{"compound": "hydroxylated monoclinic HfO2(-111), with 2.3 terminal OH and 2.3 bridging OH per nm²", "system": "reaction Ru(tmm)(CO)3 → RuC7H6O3* (in which the surface's O-H bond parts; Ru(tmm)(CO)3 = tricarbonyl(trimethylenemethane)ruthenium) at a full inhibitor layer of (dimethylamino)trimethylsilane (bound by SiMe3(NMe2) + H* → SiC3H9* + C2H7N; 3.1 per nm²), less one molecule per cell,, 1.31 nm² cell, gas at 10 Pa", "method": "transition-state theory on rev-vdW-DF2//r2SCAN+rVV10", "remark": "not checked against measurements; the product can fall back, so it assumes a further step that takes 1 s; the reference layer relaxed to a lower form; with estimated vibrations", "common logarithm of the net per-site reaction rate in s⁻¹ at 150 °C, competition from other reactions ignored": -14.9, "common logarithm of the net per-site reaction rate in s⁻¹ at 250 °C, competition from other reactions ignored": -15.0, "common logarithm of the net per-site reaction rate in s⁻¹ at 350 °C, competition from other reactions ignored": -15.0}